Q: What does RPBE//r2SCAN+rVV10 give for the reaction Al (adatom) + Ga (top layer) → Al (top layer) + Ga (adatom) (an adatom's exchange into the top layer) on adsorbate-free GaN(11-20) (1.14 nm² cell) (remark: not checked against measurements)?
A: The reaction energy ΔE is -1.70 eV.

Task: estimate the harmonic transition-state theory on RPBE//rev-vdW-DF2 result for the reaction AlH2(Cp)* → AlH(Cp)* + H* on Al/Ir-terminated IrAl(110) (remark: a bond is so stretched that an adsorbate may be little more than its pieces; the saddle has no imaginary mode on a rigid slab).
Answer: log10 of the forward rate constant in s⁻¹ at 200 °C 11.0, log10 of the forward rate constant in s⁻¹ at 300 °C 11.4 and log10 of the forward rate constant in s⁻¹ at 400 °C 11.6

Q: What does PBEsol + Boltzmann transport with a constant mean free path give for BaNi2P2 (space group I4/mmm) (r2SCAN structure) (remark: the same calculation in r2SCAN missed its lab check; so anisotropic that a polycrystal's value can lie far from the mean)?
A: The 295 K Hall concentration (unsigned, from the mean Hall coefficient) is 12.4 ×10²² cm⁻³ and the Hall mobility per nm of mean free path at 295 K is 0.493 cm²/Vs.

Q: What does PBEsol ΔSCF on r2SCAN+rVV10 geometries give for an N atom (in C3H12HfN3; bonded to 2 H and Hf; one of 2 alike) of the adsorbed product of the step N-Hf(NH2)(NEtMe)2* + NH3 → N-Hf(NH2)2(NEtMe)* + HNEtMe (earlier: Hf(NEtMe)4 binds at N-H and loses NEtMe as HNEtMe, then NH3 replaces the grafted group's NEtMe with NH2, releasing HNEtMe) on β-Si3N4(0001) termination carrying 6.0 NH2 + 6.0 NH per nm² (coverage 0.67 per nm²) (remark: its lab check passed, but had no case like this; the product may have lower forms)?
A: The N 1s core ionization energy (relative to the vacuum level of the surface with no adsorbate, calibrated using one experimental peak) is 401.43 eV and the N 1s binding energy shift relative to the substrate peak is 0.88 eV.

Q: What does rev-vdW-DF2//r2SCAN+rVV10 give for (cyclopentadienyl)tris(dimethylamido)hafnium adsorbed on a full inhibitor layer of pivalic acid (bound by tBuCOOH → C5H9O2* + ½ H2; 3.4 per nm²), less one molecule per cell, on bare (111) face of copper (1.48 nm² cell) (remark: not checked against measurements; the inhibitors move aside, over an unknown barrier)?
A: The molecular ΔE_ads (negative for binding) is -0.93 eV.

Q: What does r2SCAN on r2SCAN+rVV10 geometries give for a B atom (in BCl2; bonded to 2 Cl, and to 2 Ir of the surface) of the adsorbed product of the step BCl3 → BCl2* + Cl* on bare Ir(111) (coverage 0.98 per nm²) (remark: the product may have lower forms)?
A: The Bader atomic charge q(B) in the electronic ground state is 1.22 e, the net Bader charge of the core-ionized boron atom, core-hole charge included is 0.05 e and the number of electrons gained by the adsorbate on core-hole formation from Bader analysis, which overestimates the charge transfer is 1.38.

Task: estimate the HSE06 ΔSCF on r2SCAN+rVV10 geometries result for a C atom (in C3H9O3Si; bonded to 3 H and O) of the adsorbed product of the step O-SiMe3* + O3 → O-SiMe2(OOOMe)* (earlier: SiMe3(NMe2) binds at O-H and loses NMe2 as HNMe2) on α-cristobalite SiO2(101) with 4.9 single silanols per nm² (coverage 0.61 per nm²) (remark: its lab check passed, but had no case like this; the product may have lower forms).
Answer: C 1s core ionization energy (relative to the vacuum level of the surface with no adsorbate, calibrated using one experimental peak) 292.58 eV

Task: estimate the rev-vdW-DF2 result for Zn_Rh in the outermost atomic layer of Rh(100) (remark: this method missed its lab check on pure metals).
Answer: reaction energy ΔE for host + Zn(s) → Zn-substituted host + Rh(s) -1.10 eV and E_seg (vs. equivalent site 3.7 Å deep, negative when this site is preferred) -0.76 eV

Task: estimate the hybrid DFT (HSE06) result for an O vacancy near the interface of SiO2 on the polar faces of GaN (1.2 Å into the amorphous SiO2 from interface 1, the Ga face, (0001), of GaN against SiO2, at a site bonded to 1 Ga + 1 Si) (remark: one site in one model).
Answer: net magnetic moment (spin only) in charge state 0 0.00 μB and shortest Si–Ga separation across the vacancy, charge state 0 2.62 Å

Task: estimate the r2SCAN + T-matrix and Boltzmann transport result for Si on Ge's site in rutile GeO2 (space group P42/mnm) (neutral, 1e20 defects/cm³, averaged over directions) (remark: this method missed its lab check).
Answer: lattice thermal conductivity at 300 K with a boundary scattering length of 20 nm 14.3 W/(m·K), lattice thermal conductivity at 300 K with a boundary scattering length of 100 nm 26.0 W/(m·K) and lattice thermal conductivity at 300 K with a boundary scattering length of 1000 nm 40.2 W/(m·K)

Q: What does DFT (r2SCAN) give for the Si-terminated fluorite CoSi2(111) / 7 atomic planes of Ta-terminated rock-salt TaN(111) / Si-terminated fluorite CoSi2(111) junction (listed from the bottom up, matched at 9:13:9 surface cells, strained by up to 0.4%, each crystal's close-packed rows turned from the last one's by 14° then 14°, the two leads aligned) (remark: an idealized interface; a lower structure may exist)?
A: The net Bader charge on the lower CoSi2 per unit interface area is -5.1 e/nm², the electrons lost per unit area by the TaN (Bader analysis, negative if gained) is 10.3 e/nm² and the net areal Bader charge of the upper CoSi2 layer is -5.2 e/nm².

Task: estimate the RPBE//r2SCAN+rVV10 result for the reaction Si3H8(g) + H* → SiH3* + Si2H6(g) (exchange with a surface group; the molecule's Si atom gives one of its own H atoms to the leaving group, and takes the surface's) at a surface Si atom on hydrogen-passivated silicon (001) 2×1 surface at −3.0% strain parallel to the surface (2.22 nm² cell) (remark: not checked against measurements; a higher saddle may lie on the way; a lower path may exist).
Answer: activation energy from the adsorbed state 1.40 eV, E_TS − E(separated reactants) 1.88 eV, E_a,rev (from adsorbed products) 1.67 eV and overall kinetic barrier for reaction and desorption (largest cumulative climb between any state and a later one) 1.88 eV

Q: What does optB88-vdW//r2SCAN+rVV10 give for the reaction ethanedithiol → C2H5S2* + H* (by S-H scission; ethanedithiol = 1,2-ethanedithiol) on bare (110) face of tungsten (1.13 nm² cell) (remark: not checked against measurements)?
A: The ΔE_r for forming the adsorbed products from the non-interacting reactants is -4.05 eV.

Task: estimate the harmonic transition-state theory on r2SCAN+rVV10//rev-vdW-DF2 result for the reaction acac* + CH3CH2OH* → Hacac* + CH3CH2O* on Mo(110) (Hacac: acetylacetone (enol), acac: acetylacetonate) (remark: the same calculation in rev-vdW-DF2 missed its lab check on barriers; a lower minimum lies just before the saddle).
Answer: log10 of the forward rate constant in site⁻¹ s⁻¹ at 200 °C and unit coverages 10.9, log10 of the forward rate constant in site⁻¹ s⁻¹ at 300 °C and unit coverages 11.1 and log10 of the forward rate constant in site⁻¹ s⁻¹ at 400 °C and unit coverages 11.2

Q: What does transition-state theory on ωB97M-V//PBE0-D3(BJ) give for the gas-phase reaction Zr(iBu)Cl3 → ZrHCl3 + Me2C=CH2 (remark: not checked against measurements; the saddle lies below the separated products)?
A: The common logarithm of the unimolecular rate coefficient in the high-pressure limit (s⁻¹), 200 °C is 2.0, the common logarithm of the unimolecular rate coefficient in the high-pressure limit (s⁻¹), 300 °C is 4.0 and the common logarithm of the unimolecular rate coefficient in the high-pressure limit (s⁻¹), 400 °C is 5.4.

Task: estimate the PBE0-D3(BJ)//ωB97X-D3(BJ) result for gaseous CoCl2(PMe3) (name: dichloro(trimethylphosphine)cobalt) (remark: the doublet is spin-contaminated, so the true gap may differ much).
Answer: doublet–quartet electronic energy gap (E_D − E_Q) 0.46 eV